Computed values

| Formula | Space group | Theory | Average nearest-neighbor distance at the 2-coordinate B site [angstrom] |
|---|---|---|---|
| In3BN2As2 | Cm, monoclinic | r2SCAN | 1.521 |